First-principles data

DFT-HSE06 predicts that Nb2TiVS6O2 (C2/m) has a total magnetic moment per atom of 0.19 μB per atom.

DFT-PBEsol gives the (110) surface of Co2CuAl2 (I4/mmm) (8.0 Å film) a total magnetic moment per atom of 0.45 μB per atom.

LDA+U predicts that Rb2VF2Cl4(110) surface (C2/m) (thickness t = 16.8 Å) has a total magnetic moment per atom of 0.11 μB per atom.

DFT-PBEsol gives the (100) face of ErFe2Si2 (erbium iron silicide) (I4/mmm) (thickness t = 7.8 Å) a total magnetic moment per atom of 0.97 μB per atom.